DFT results

Compound	Symmetry	Case	Functional	V/N [Å3/atom]
Ta3VO10	Amm2	(100) plane strained biaxially by +0.75%	GGA-PBE	17.0